When K6CdO4 [P63mc] is calculated with r²SCAN with independent particles and HSE06's gap, where absorption reaches 1 per μm, the photon energy at which absorption reaches 1 per μm is 3.05 eV.
We ran r²SCAN+rVV10 with independent particles and r²SCAN+rVV10's gap, where absorption reaches 1 per μm on InOCl [Pmmn] (gap: own, wavelength: 2000, thickness: 500) (remark: by direct transitions alone, 0.55 eV above the indirect gap) and found that its photon energy at which absorption reaches 1 per μm is 3.62 eV.
We ran r²SCAN with independent particles and G0W0's gap, where absorption reaches 1 per μm on CaAl2O4 [P63] (remark: 0.54 eV above the gap) and found that its photon energy at which absorption reaches 1 per μm is 7.89 eV.
When monoclinic Ag1 Mo1 Nb1 O6 [P21] is calculated with r²SCAN with independent particles and HSE06's gap, where absorption reaches 1 per μm (remark: by direct transitions alone, 0.15 eV above the indirect gap), the photon energy at which absorption reaches 1 per μm is 3.61 eV.